DFT results

With HSE06, we obtain for GaN in the wurtzite structure (at the equilibrium lattice parameters) a low-frequency dielectric constant for E ⊥ c, clamped cell of 9.26 and a static relative permittivity ε$_{r}$ along c at constant strain of 10.28.
With HSE06 on r2SCAN geometries, we obtain for an O atom (bonded to 3 Ga and 1 Zn at 1.89 to 2.12 Å) in InGaZnO$_{4}$ (amorphous, quench rate = 270 K/ps) (sample 8, generated by quenching, no defect introduced) (remark: such values missed their lab check; a learned potential made the glass) a NQCC C_Q for ¹⁷O of 3.17 MHz.